Within RPBE//rev-vdW-DF2, the elementary step MoCl4* → MoCl3* + Cl* on NH-covered Mo(110) with 10.7 preadsorbed NH per nm² (lateral cell area: 1.12 nm²) is found to have an energy of the transition state relative to the gas-phase reactant of -0.75 eV and an energy of the transition state less that on the clean surface, both relative to the gas of 2.68 eV.